DFT results

gas-phase dissociative electron attachment e⁻ + Si(OMe)2(OEt) → Si(OMe)(OEt) + OCH3⁻ by PBE0-D3(BJ)//ωB97X-D3(BJ) (remark: not checked against measurements) → 0 K thermochemical limit for the reaction 1.40 eV
the gas-phase dissociative ionization e⁻ + Co(C2Me2)(CO)(NO) → Co(C2Me2)(NO) + CO⁺ + 2 e⁻, C2Me2: 2-butyne by r2SCAN-D4//ωB97X-D3(BJ) (remark: not checked against measurements) → 0 K thermochemical limit for the reaction 15.89 eV
the gas-phase dissociative electron attachment e⁻ + GaH(OH) → GaH + OH⁻ by ωB97M-V//ωB97X-D3(BJ) (remark: not checked against measurements) → 0 K thermochemical limit for the reaction 1.14 eV
O⁻ formation from gaseous SbOF₂ by electron-induced ion-pair dissociation, leaving SbF₂⁺ by ωB97M-V//ωB97X-D3(BJ) (remark: not checked against measurements) → 0 K thermochemical limit for the reaction 10.35 eV
gas-phase dissociative ionization e⁻ + MgH(OiPr) → MgH⁺ + OiPr + 2 e⁻ by CCSD(T)//ωB97X-D3(BJ) (remark: not checked against measurements) → 0 K thermochemical limit for the reaction 11.28 eV
gas-phase ion-pair formation e⁻ + BMeBr2 → BBr2⁺ + CH3⁻ + e⁻ by r2SCAN-D4//ωB97X-D3(BJ) (remark: not checked against measurements) → 0 K thermochemical limit for the reaction 11.49 eV
the gas-phase ion-pair formation e⁻ + Zn(OH) → Zn⁺ + OH⁻ + e⁻ by ωB97M-V//ωB97X-D3(BJ) (remark: not checked against measurements) → 0 K thermochemical limit for the reaction 9.47 eV
gas-phase dissociative ionization e⁻ + ZnMe(OCH2CF3) → Zn(OCH2CF3) + CH3⁺ + 2 e⁻ by r2SCAN-D4//ωB97X-D3(BJ) (remark: not checked against measurements) → 0 K thermochemical limit for the reaction 13.18 eV
F⁻ formation from gaseous ZrF₂Cl₂ by electron-induced ion-pair dissociation, leaving ZrFCl₂⁺ by B2GP-PLYP-D3(BJ)//ωB97X-D3(BJ) (remark: not checked against measurements) → 0 K thermochemical limit for the reaction 11.10 eV
gas-phase dissociative ionization e⁻ + GaH2(OSiMe3) → GaH(OSiMe3) + H⁺ + 2 e⁻ by PBE0-D3(BJ)//ωB97X-D3(BJ) (remark: not checked against measurements) → 0 K thermochemical limit for the reaction 16.82 eV
gas-phase ion-pair formation e⁻ + CoEt(CO)3 → Co(CO)3⁻ + C2H5⁺ + e⁻ by B2GP-PLYP-D3(BJ)//ωB97X-D3(BJ) (remark: not checked against measurements; the double hybrid and the other functionals disagree) → 0 K thermochemical limit for the reaction 6.61 eV
gas-phase electron-impact dissociative ionization e + Pt(CO)₂(PF₃) → Pt(CO)₂⁺ + PF₃ + 2e by B2GP-PLYP-D3(BJ)//ωB97X-D3(BJ) (remark: not checked against measurements) → 0 K thermochemical limit for the reaction 10.26 eV